Simulation summary

| Compound | Case | Method | Remark | Result |
|---|---|---|---|---|
| Co in place of W at the WSi₂(110) (tetragonal) / TiN(111) (Ti-terminated) coincidence interface | 0.71 nm² of interface per solute atom, surface cell ratio 4:9, relative rotation 0.2°, residual TiN strain 1.2% / 0.4% | PBEsol | the same calculation in r2SCAN missed its lab check; an idealized interface, with no sites tried inside the TiN; the conductor would break within itself first | solute-induced change in the work of separation per solute atom in the Rice-Wang model, solute on the TiN side after fracture (negative = embrittling) 2.57 eV |
| Mo(110) with one threefold-site O atom per two top-layer Mo atoms (2×1 periodicity) | C atom (in C2H6N; bonded to 3 H and N; C-N 1.47 Å) of reacted Ta(NMe2)5 (split into C8H24N4Ta (on Mo and O) and C2H6N (on Mo)), coverage 0.89 × 10¹⁴ cm⁻² | r2SCAN ΔSCF on r2SCAN+rVV10 geometries | not checked against measurements; other products may be lower | C 1s binding energy plus the adsorbate-free surface's work function, minus the 1s binding energy of C bonded to 3 H and N in gas-phase Ta(NMe2)5 -0.36 eV |